[phonons at Γ and the response to a field (r2SCAN+U)] NaCu3O2 (space group Ibam), temperature: 900, bands: hse06, carriers: electrons, doping: 19: effective energy of the polar optical phonons = 20 meV
[phonons at Γ and the response to a field (r2SCAN)] CsBiUO6 (space group Imma), temperature: 900, bands: hse06, carriers: electrons, doping: 19: effective energy of the polar optical phonons = 26 meV
[phonons at Γ and the response to a field (r2SCAN+rVV10)] BiThNSe2 (space group P4/nmm), temperature: 600, bands: hse06, carriers: holes, doping: 19: effective energy of the polar optical phonons = 21 meV
[r²SCAN] AgScSe2 (space group P-3m1), temperature: 300, carriers: holes, doping: 19: effective energy of the polar optical phonons = 25 meV, AMSET input longitudinal modulus = 98 GPa
[r²SCAN] w-BAs, temperature: 300, carriers: holes, doping: 19: effective energy of the polar optical phonons = 86 meV, AMSET input longitudinal modulus = 326 GPa
[phonons at Γ and the response to a field (r2SCAN+rVV10)] NaSrHgBi (space group P42/mmc), temperature: 300, bands: hse06, carriers: holes, doping: 19: effective energy of the polar optical phonons = 8 meV